Calculated properties

CuZnO2 (P3m1), P(O) (next to 3 Cu and 1 Zn), site fraction 1/18; DFT-PBEsol; substitutional energy 1.90 eV
MgNi4S8 (R-3m), Cu(Ni) (site 2 of 2), site fraction 1/8; DFT-PBE; substitutional energy 0.61 eV
Ga3PAs2 (Imm2), Se(P), site fraction 1/5; DFT (LDA) (remark: doubtful); substitutional energy 0.57 eV
Au (Fm-3m), Co substituting for Au, 1 in 27; DFT-PBE; substitutional energy 0.92 eV
Nb2C (P-3m1), P(C), doped at 1 in 9, biaxially strained by -1% in the (0001) plane; DFT-r2SCAN; substitutional energy 1.73 eV
LaIrGe3 (I4mm), In substituting for Ge (5-fold site), 1 in 15; DFT-r2SCAN; substitutional energy 0.62 eV
PtCuAl4 (P4/mmm), Ag(Cu), site fraction 1/4; SCAN (remark: doubtful: it includes the strain energy of another functional's geometry); substitutional energy 0.37 eV
HfMo2 (Fd-3m), Zr substituting for Hf, 1 in 8; DFT-PBEsol; substitutional energy 0.08 eV
PdSi (P2_13), As(Si), site fraction 1/16; revTPSS (remark: doubtful: it includes the strain energy of another functional's geometry); substitutional energy 0.54 eV
Zn3CdSe4 (P-43m), In(Cd), site fraction 1/4; DFT-PBEsol (remark: doubtful: it includes the strain energy of another functional's geometry); substitutional energy 1.02 eV
TiNbO4 (Pmma), Ru substituting for Ti, 1 in 4; DFT-PBEsol; substitutional energy 5.43 eV
Na3AgIn2 (Fd-3m), Mg substituting for Ag, 1 in 4; DFT-r2SCAN; substitutional energy 0.05 eV
CdHg2Te3 (P3m1), I(Te) (next to 4 Hg), site fraction 1/12; DFT (LDA) (remark: doubtful: it includes the strain energy of another functional's geometry); substitutional energy -0.01 eV
Si6GeSn5 (P3m1), Mg(Sn) (site 5 of 5), site fraction 1/15; PET-OMat-S (machine-learned potential); substitutional energy 1.06 eV
AgAuF4 (I4/mcm), Na(Ag), site fraction 1/4; DFT (LDA); substitutional energy -3.98 eV
Sb2S3 (R-3m), As(S) (3-fold site), site fraction 1/21; DFT (LDA); substitutional energy 0.90 eV